Simulation summary

crystal, functional, remark, result
cobalt diffusion in the Ir lattice, PBEsol, the same calculation in r2SCAN missed its lab check, activation energy including any defect formation 4.36 eV
Mn diffusion along the (11-21)[1-100] symmetric tilt grain boundary in hcp Ru, r²SCAN, this method missed its lab check, "activation energy including any defect formation (along [1-100]) 3.21 eV; activation energy including any defect formation (along [11-2-6]) 3.21 eV; activation energy in the easiest direction minus the bulk's -1.77 eV; activation energy in the easiest direction minus the bulk's, plus the segregation energy -2.14 eV"
bulk diffusion of Pt in fcc Rh, r²SCAN, this method missed its lab check, activation energy including any defect formation 3.60 eV
Cl diffusion along the Σ5 (001) twist grain boundary in bcc Mo, r²SCAN, this method missed its lab check, "activation energy including any defect formation (along [310]) 1.45 eV; activation energy including any defect formation (along [-130]) 1.45 eV; activation energy in the easiest direction minus the bulk's -1.62 eV; activation energy in the easiest direction minus the bulk's, plus the segregation energy -3.79 eV"